Calculated properties

Compound & System & Method & Remark & Result \\
\hline
rutile (titanium dioxide) & Ga on the Ti site paired with an O vacancy, charge 0, spin 1/2, about C1 symmetry, nucleus: O with 3 Ti at 1.86 to 2.01 Å, 2.01 Å from the atom with the most spin & DFT-HSE06 & the defect's images may have set the spin's place & oxygen-17 hyperfine interaction tensor eigenvalue closest to zero 0.72 MHz; ¹⁷O HFC principal value A$_{ii}$ (second largest in magnitude) 8.17 MHz; ¹⁷O principal hyperfine coupling constant (largest in magnitude) 10.2 MHz; core contribution to the ¹⁷O Fermi contact term -1.31 MHz \\
O vacancy near the interface of HfO$_2$/SiO$_2$ on Si(001) & located 0.9 Å into the amorphous HfO$_2$ film from interface 3, the second SiO$_2$/HfO$_2$ interface, bonded to 2 Hf atoms and 1 Si atoms & DFT-HSE06 & one site in one model; shallow levels aren't counted; includes a wider rearrangement of the stack; its rebonding leaves an atom further out short of a bond; a lower structure may be missing & energetically favored charge state with E$_F$ at the VBM of silicon 2 e; stable charge state at the Si CBM 0.00 e \\
gaseous Fe(PF3) & name: (trifluorophosphine)iron & G0W0@ωB97X-D3(BJ)//ωB97X-D3(BJ) & not checked against measurements; a ground state's spin is unsure & IE of occupied level 1, numbered from the top with degenerate levels merged 6.5 eV; IE of occupied level 2, numbered from the top with degenerate levels merged 7.6 eV; IE of occupied level 3, numbered from the top with degenerate levels merged 10.0 eV; IE of occupied level 4, numbered from the top with degenerate levels merged 10.1 eV; IE of occupied level 5, numbered from the top with degenerate levels merged 11.2 eV; IE of occupied level 6, numbered from the top with degenerate levels merged 13.4 eV \\
SiO$_2$/GaN(1$\bar{1}$00) & N atom (bonded to 1 Si at 1.78 Å and 3 Ga at 1.88 to 1.96 Å; 1.9 Å from the defect's centre; 0.9 Å into the GaN from the interface) at a Ga dangling bond (backed by three N) (charge +1; 1.0 Å into the GaN from the interface) in a stack & HSE06 ΔSCF & atoms' shifts narrowly missed their lab check; one small model of the interface & N 1s BE shift vs. the same atom without the defect 1.09 eV \\